When Ag1 S2 Tl1 (#122) is calculated with HSE06, the calculated electronic band gap is 0.39 eV. In the lab, Ag1 S2 Tl1 (phase not stated) shows a band gap of 1.1 eV.

We ran HSE06 on Rb2SiCl6 (Fm-3m) and found that its calculated electronic band gap is 4.42 eV.

When Al3 Au1 Gd1 (#123) is calculated with r2SCAN, the calculated electronic band gap is 0.00 eV.

We ran r2SCAN on Ag3 O4 V1 (#121) and found that its calculated electronic band gap is 0.86 eV.

When As1 Mg1 Na1 (#129) is calculated with HSE06, the calculated electronic band gap is 1.83 eV.

When Cs2 I6 Th1 (#164) is calculated with PBE, the calculated electronic band gap is 3.09 eV.

We ran HSE06 on Al1 N3 Si1 Sr1 (#4) and found that its calculated electronic band gap is 4.61 eV.

When Cr1 O3 Sc1 (#148) is calculated with r2SCAN+U, the calculated electronic band gap is 3.30 eV.

We ran HSE06 on vaterite-type YBO3 (#15) and found that its calculated electronic band gap is 7.20 eV.

When Pb1 S1 (#107) is calculated with PBE, the calculated electronic band gap is 0.92 eV. When Pb1 S1 (phase not stated) is measured, the band gap is 0.41 eV (bulk value).

When I3 Tl1 (#62) is calculated with HSE06, the calculated electronic band gap is 2.21 eV.

We ran r2SCAN+rVV10 on Cl3 Tl2 (#148) and found that its calculated electronic band gap is 1.94 eV.